{"compound": "monoclinic HfO2", "space_group": "P2_1/c", "system": "substitutional Re impurity at the Hf site, charge +2, spin 1/2, about C1 symmetry, nucleus: Hf with 7 O at 2.02 to 2.26 Å, 3.33 Å from the atom with the most spin", "method": "r2SCAN on HSE06 geometries", "Voronoi spin population of the atom [electrons]": 0.001}
{"compound": "4H-SiC", "system": "defect pair of a substitutional B impurity at the Si site and a substitutional Ge impurity at the Si site, 4H polytype, charge 0, spin 1/2, on the hexagonal site of Si and the hexagonal site of Si, about C1 symmetry, nucleus: Si with 4 C at 1.86 to 1.89 Å, 1.86 Å from the atom with the most spin, the higher in isotropic coupling's size of 2 such", "method": "r2SCAN on HSE06 geometries", "Voronoi spin population of the atom [electrons]": 0.004}